Computed values

Calculations on a surface O atom (bonded to 3 Cu, and to Si of the adsorbate; level with the adsorbate-free surface's top heavy atom) beside reacted SiH2Cl2 (split into ClH2Si (on Cu and O) and Cl (on Cu)) on bare, unpassivated (111) Cu<sub>2</sub>O (surface concentration Γ = 0.81 nm⁻²) with r2SCAN+rVV10 (remark: another termination may be more stable; the surface is metastable, as it has a lower form; includes a rearrangement of the slab; other products may be lower) yield a shortest bond length O-Cu of 1.89 Å, a longest bond length O-Cu of 2.03 Å and a bond length O-Si (to the adsorbate) of 1.64 Å. With r²SCAN, we obtain for the 12 O atoms (those within 4 Å of the defect) at interstitial H (charge -1; as H on metal; nearest metals Ga at 1.7 Å, Zn at 1.8 Å, Ga at 2.2 Å, Zn at 3.0 Å and Ga at 3.1 Å) in a-Ga-Zn-O (cation ratio Ga:Zn = 2:1) (remark: not checked against measurements; a learned potential made the glass; usually not the lowest form at this charge; without the cell's charged background, about 0.2 eV higher per unit of positive charge) a mean initial-state O 1s binding-energy shift (relative to the same atoms without the defect) of -0.24 eV. Calculations on Sc in solid solution in NbSi<sub>2</sub> (niobium disilicide) (P6<sub>2</sub>22) (element-rich limits at μ<sub>i</sub> = μ<sub>i</sub>(pure element) or where a vacancy formation energy reaches zero, other compounds neglected) with RPBE on r2SCAN geometries (remark: the same calculation in r2SCAN missed its lab check; this route is in doubt) yield an equilibrium activation energy of diffusion by Nb vacancies, from its most stable site (Nb-rich) of 8.11 eV and an equilibrium activation energy of diffusion by Nb vacancies, from its most stable site (Si-rich) of 6.53 eV. With r2SCAN ΔSCF on HSE06 geometries, we obtain for an O atom (bonded to 2 Hf at 1.92 to 1.93 Å with an angle of 135°; 1.2 Å from the defect's centre; 2.5 Å into the amorphous HfSiO4 from the interface) at an O vacancy (charge 0; 2.8 Å into the amorphous HfSiO4 from the interface) in a stack of HfSiO<sub>4</sub>/Si(001) interface (remark: atoms' shifts narrowly missed their lab check; one small model of the interface; includes a wider rearrangement of the stack; atoms move off their sites) a core-level O 1s binding-energy shift (relative to the mean line inside the amorphous HfSiO4 without the defect) of -1.23 eV.